TiNb2WCo2 intermetallic [I4mm] by GGA-PBEsol (remark: doubtful: the cell and its end members may not have kept one structure) → alloy formation enthalpy from the P4/mmm parent compounds Ti3WCo2 and Nb3WCo2 -8.445 meV atom⁻¹